DFT results

We ran HSE06 on interstitial Ta in In3AlAs4 in P-43m (an ordered alloy) and found that its nearest-neighbour Ta–As distance, charge state +4 is 2.53 angstrom, its nearest-neighbour Ta–As distance, charge state +3 is 2.54 angstrom, its nearest-neighbour Ta–As distance, charge state +2 is 2.58 angstrom and its nearest-neighbour Ta–Al distance, charge state +1 is 2.79 angstrom. We ran r2SCAN+rVV10 on Ta on In's site in zinc-blende InAs in F-43m and found that its nearest-neighbour Ta–As distance, charge state +1 is 2.52 angstrom and its off-center distance of the Ta dopant, charge state +1 is 0.05 angstrom.